DFT results

[r2SCAN (on a learned potential's structures, which DFT didn't relax again where its forces were small, with any size correction from that potential's own relaxations)] C15 LaMg₂, ion: H, by: interstitial, directions: 3: 3D percolation barrier for interstitial H migration = 0.22 eV